DFT results

compound & symmetry & method & remark & energy of mixing from BaGaBi and BaInBi in the P3m1 structure [meV/atom] \\
\hline
Ba4InGa3Bi4 & P3m1 & LDA & doubtful: it includes the strain energy of another functional's geometry & 3.471 \\